Simulation summary

Crystal & Space group & Case & Theory & Remark & Result \\
\hline
InAg2BaSe4 & I-42m & neutral barium monovacancy, 32-atom cell & HSE06 hybrid DFT & doubtful: the average over energy may be far from the value at the Fermi level itself, and can even change the other way & density of states N(E) averaged over approximately EF ± 0.4 eV 0.251 states/eV per atom \\
AlCoGe & P4/nmm & lead substitutional on germanium, 1 in 8 & HSE06 hybrid DFT & - & density of states N(E) averaged over approximately EF ± 0.4 eV 0.263 states/eV per atom; spin polarization P close to the Fermi level 2.17 %; total spin magnetic moment of the cell 5.807 μB; largest local magnetic moment (spin contribution) 0.953 μB \\
Ba7Al4Ge9 & Fmm2 & Sn substituting for Al (4-fold site), 1 in 8 & HSE06 hybrid DFT & - & density of states N(E) averaged over approximately EF ± 0.4 eV 0.244 states/eV per atom \\
PbZr2O2 & I4/mmm & - & optB86b-vdW & - & density of states N(E) averaged over approximately EF ± 0.4 eV 0.468 states/eV per atom \\
AlNiCo & I41md & - & mBEEF & - & density of states N(E) averaged over approximately EF ± 0.4 eV 0.526 states/eV per atom; spin polarization P close to the Fermi level -19.40 %; largest local magnetic moment (spin contribution) 1.685 μB \\
InSn & P-6m2 & Ga substituting for In, 1 in 18 & r2SCAN+SOC & doubtful & density of states N(E) averaged over approximately EF ± 0.4 eV 0.458 states/eV per atom \\
BaCa3Al8 & P3m1 & - & DFT (PBEsol) & - & density of states N(E) averaged over approximately EF ± 0.4 eV 0.503 states/eV per atom \\
FeCo2Ga & Fm-3m & Nb substituting for Fe, 1 in 8 & r2SCAN meta-GGA & doubtful: the average over energy may be far from the value at the Fermi level itself, and can even change the other way & density of states N(E) averaged over approximately EF ± 0.4 eV 0.402 states/eV per atom; spin polarization P close to the Fermi level -3.49 % \\
AlInRh4Sc2 & P4/mmm & - & DFT (PBEsol) & - & density of states N(E) averaged over approximately EF ± 0.4 eV 0.283 states/eV per atom \\
BiGa2Au9 & P6/mmm & zinc substitutional on gallium, 1 in 6 & HSE06 hybrid DFT & doubtful: it relaxed to a cell whose proportions differ from the given one's by over 8% & density of states N(E) averaged over approximately EF ± 0.4 eV 0.250 states/eV per atom \\
SnAg4Ca2Ge3 & Amm2 & - & DFT (PBEsol) & - & density of states N(E) averaged over approximately EF ± 0.4 eV 0.331 states/eV per atom; ΔE_mix vs. I4/mmm CaAg2Ge2 and I4/mmm CaAg2Sn2 7.145 meV atom⁻¹ \\
Ca3Ga4Al2 & C2/m & neutral Al-on-Ca antisite (13-fold site), 27-atom cell & DFT (PBEsol) & - & density of states N(E) averaged over approximately EF ± 0.4 eV 0.404 states/eV per atom \\
Pd8MgCa3 & Cm & neutral interstitial carbon, 36-atom cell & optB88-vdW & - & density of states N(E) averaged over approximately EF ± 0.4 eV 0.512 states/eV per atom \\
GaAuCa2 & Fm-3m & neutral gallium monovacancy, 32-atom cell & N12 & - & density of states N(E) averaged over approximately EF ± 0.4 eV 0.609 states/eV per atom \\
MgTi4InC2 & P-6m2 & - & AM05 & - & density of states N(E) averaged over approximately EF ± 0.4 eV 0.600 states/eV per atom \\
B2 AlIr & Pm-3m & lead substitutional on aluminum, 3.12% Pb & rev-vdW-DF2 & - & density of states N(E) averaged over approximately EF ± 0.4 eV 0.430 states/eV per atom \\
Ni2Pd2GeSi & P4mm & cobalt substitutional on nickel, 1 in 8 & r2SCAN meta-GGA & - & density of states N(E) averaged over approximately EF ± 0.4 eV 0.188 states/eV per atom \\
Au3Ni8 & C2/m & - & optPBE-vdW & - & density of states N(E) averaged over approximately EF ± 0.4 eV 1.452 states/eV per atom; spin polarization P close to the Fermi level -52.29 %; largest local magnetic moment (spin contribution) 0.609 μB \\
A15 Mo3Sn & Pm-3n & - & r2SCAN+SOC & - & density of states N(E) averaged over approximately EF ± 0.4 eV 0.552 states/eV per atom \\
AuTa4C3 & P63/mmc & - & vdW-DF3-opt1 & - & density of states N(E) averaged over approximately EF ± 0.4 eV 0.393 states/eV per atom \\
CuIr4 & I4/m & - & r2SCAN meta-GGA & - & density of states N(E) averaged over approximately EF ± 0.4 eV 0.886 states/eV per atom \\
Cr2CaB6 & Immm & - & r2SCAN meta-GGA & - & density of states N(E) averaged over approximately EF ± 0.4 eV 0.416 states/eV per atom; Voigt–Reuss–Hill shear modulus 170.4 GPa; Hill Young's modulus EH 407.0 GPa; Hill-averaged Poisson ratio 0.195; polycrystalline longitudinal elastic wave velocity vl 10.31 km s⁻¹; transverse acoustic velocity vT in polycrystalline form 6.350 km s⁻¹ \\
C15 Pt2Er & - & zirconium substitutional on erbium, 1 in 8 & DFT (PBEsol) & not the ground state; doubtful & density of states N(E) averaged over approximately EF ± 0.4 eV 1.956 states/eV per atom; total spin magnetic moment of the cell 17.81 μB \\
Ga6Au3Sr2 & P31m & neutral gallium monovacancy (4-fold site), 33-atom cell & r2SCAN meta-GGA & - & density of states N(E) averaged over approximately EF ± 0.4 eV 0.410 states/eV per atom \\
Ir3Si & I4/mcm & - & r2SCAN+SOC & - & density of states N(E) averaged over approximately EF ± 0.4 eV 0.545 states/eV per atom \\
D022 niobium trialuminide & I4/mmm & - & optB88-vdW & - & density of states N(E) averaged over approximately EF ± 0.4 eV 0.171 states/eV per atom \\
Pt4Ni3PdAu4Ga4 & I4mm & - & DFT (PBEsol) & - & density of states N(E) averaged over approximately EF ± 0.4 eV 0.358 states/eV per atom; Voigt–Reuss–Hill shear modulus 55.14 GPa; Hill Young's modulus EH 151.4 GPa; maximum zone-centre phonon frequency ω_max of the modelled cell 264.2 cm-1; ΔE_mix vs. P4mm PtPdAuGa and P4mm PtNiAuGa 10.53 meV atom⁻¹; Hill-averaged Poisson ratio 0.372 \\
ordered Hf0.75Zr1.25O & Imm2 & - & r2SCAN+D3(BJ)-ATM & - & density of states N(E) averaged over approximately EF ± 0.4 eV 0.476 states/eV per atom; ΔE_mix vs. P42/mnm Zr2O and P42/mnm Hf2O 0.258 meV atom⁻¹ \\
ZnAgYLa & P4mm & strontium substitutional on yttrium, 1 in 8 & HSE06 hybrid DFT & - & density of states N(E) averaged over approximately EF ± 0.4 eV 0.700 states/eV per atom \\
LaYAl2 & P4/mmm & Ge substituting for Al, 1 in 16 & DFT-LDA & - & density of states N(E) averaged over approximately EF ± 0.4 eV 0.526 states/eV per atom \\
1T-niobium disulfide & - & silicon substitutional on sulfur, 12.5% Si & HSE06+D3(BJ) & - & density of states N(E) averaged over approximately EF ± 0.4 eV 0.416 states/eV per atom \\
ScRh2PtB & P2/m & - & DFT-LDA & - & density of states N(E) averaged over approximately EF ± 0.4 eV 0.172 states/eV per atom \\